First-principles data

When ordered Sn<sub>0.25</sub>Ge<sub>0.75</sub> (#156) (+4.5% shear strain between [1-100] and [0001]) is calculated with rev-vdW-DF2, the calculated band gap is 0.00 eV.

When Co<sub>6</sub>Fe<sub>6</sub>LaB<sub>6</sub> (#166) is calculated with DFT-PBE, the volume is 10.2 Å³ per atom.